DFT results

Within r2SCAN, an O atom (bonded to 1 Ga and 3 Zn at 1.84 to 2.21 Å) in low-density a-InGaZnO4 model with ρ = 5.53 g·cm⁻³ (pristine, quenched model 5) (remark: such values missed their lab check; a learned potential made the glass) is found to have an oxygen-17 quadrupolar coupling C_Q of -4.47 MHz and a quadrupole asymmetry parameter η of 0.58.